Within r2SCAN+rVV10, P substitutional at the Se site of freestanding single-layer GaSe is found to have a thermodynamically stable charge state with the Fermi level at mid-gap of -1 e.

Within rev-vdW-DF2, Cu_Mo defect in a free-standing 2H-MoSe2 monolayer is found to have a thermodynamically stable charge state with the Fermi level at mid-gap of 0.00 e.